We ran HISS on tetragonal Bi2Tl2Ca (I4/mmm, no. 139) and found that its calculated energy gap is 0.00 eV.

We ran rVV10 on rhombohedral Ga2SSe2 (R3m, no. 160) and found that its cell volume per atom is 21.7 A^3/atom.

We ran DFT-PBEsol on tetragonal WAgLiO4 (I-4, no. 82) and found that its static relative permittivity is 6.0.

We ran rMS-RPBEl on tetragonal AlMn3Ta2 (P4/mmm, no. 123) and found that its net magnetic moment μ is 0.28 μB per atom.

When monoclinic TiY2CaP4 (P2/m, no. 10) is calculated with SCAN+rVV10 (remark: doubtful: it includes the strain energy of another functional's geometry), the ΔH_f is -1.46 eV per atom.

We ran LAK on tetragonal MoKCs2BrCl5 (I4mm, no. 107) (remark: doubtful: it includes the strain energy of another functional's geometry) and found that its ΔH_f is -1.99 eV per atom.

We ran DFT-PBEsol on trigonal SnIn6Sr2 (P-3m1, no. 164) and found that its lowest zone-centre optic mode frequency (negative when imaginary) is 39.13 cm⁻¹.

When triclinic C23H12F3NO6Te4 (P-1, no. 2) is calculated with rVV10, the lowest zone-centre optic mode frequency (negative when imaginary) is 22.31 cm⁻¹.

When hexagonal Ag3Pt (P6_3/mmc, no. 194) (started as Cmcm) is calculated with WC (remark: doubtful: it includes the strain energy of another functional's geometry), the ΔH_f is 0.18 eV per atom.

We ran DFT-PBEsol on SrCd2As2 (P-3m1) (+1.6% uniaxial strain along [0001]) (remark: without LO-TO splitting) and found that its top zone-centre optical mode is 169 cm⁻¹.

We ran DFT-r2SCAN on rhombohedral bismuth iron oxide (+2.25% shear strain between [1-100] and [0001]) (remark: doubtful) and found that its hole eff. mass (directional harmonic avg.) is 1.336 mₑ.

When monoclinic MnSbS2Br (C2/m, no. 12) (-3% biaxial strain in the (001) plane, other dimensions held) is calculated with HSEsol, the maximum spin magnetic moment on a single atom is 4.515 μB.

When Mn2GeSe4 (I-42m) (-0.8% uniaxial strain along [001]) is calculated with DFT-PBEsol, the maximum spin magnetic moment on a single atom is 3.886 μB, the magnetocrystalline anisotropy energy E_MCA (positive favors an easy axis) is -0.105 meV/atom, the MAE density (easy axis if positive) is -0.701 MJ/m³, the orbital part of the moment on the most strongly magnetic element is 0.017 μB and the strain energy E_s is 0.082 meV/atom.

We ran DFT-r2SCAN on Au6Sn5 (C2/c) (+1.5% biaxial strain in the (001) plane) and found that its maximum first-shell Sn–neighbour separation r_max is 3.074 Å and its strain along the (001) plane normal is -4.880 %.

We ran DFT-r2SCAN on CdCN2 (R-3m) and found that its effective mass of electrons is 0.67 mₑ.

When rhombohedral Be2HgMgTe4 (R3m, no. 160) is calculated with PBE0, the calculated energy gap is 2.33 eV.